Calculated properties

K$_2$TeCl$_4$I$_2$ (space group I4/m); DFT-PBEsol (remark: without LO-TO splitting); highest phonon wavenumber at q = 0 (without LO–TO splitting) 260 cm-1
NbS$_2$F$_2$ (space group P$\bar{1}$); HSE06+D3(BJ); calculated minimum direct band gap 2.736 eV; harmonic average of the effective mass of holes over crystal directions 3.454 m_e; G$_{Hill}$ 26.18 GPa; aggregate Young's modulus Y (VRH) 66.22 GPa; Poisson's ratio ν$_H$ in the Hill approximation 0.265